Calculated properties

With r2SCAN meta-GGA, we obtain for an O atom (bonded to 1 Ga and 2 Zn; 3.00 Å from the defect) at an O vacancy holding one H (charge +1; as H on metal; the missing O was bonded to 1 In, 1 Ga and 2 Zn; nearest metals Zn at 2.1 Å, Ga at 2.1 Å, In at 2.1 Å, Zn at 2.3 Å and Zn at 3.3 Å) in InGaZnO4 with an amorphous structure (remark: such values missed their lab check; a learned potential made the glass; the sign means little, as η is near 1) a quadrupole coupling C_Q of ¹⁷O of -3.47 MHz and a field-gradient asymmetry η of 0.92.